Computed values

YAG (Y3Al5O12), Sn substituting for Y (Sn_Y); DFT-r2SCAN; r_min(Sn–O), charge state q = +1 2.16 angstrom; off-center displacement of Sn (charge state +1) 0.02 angstrom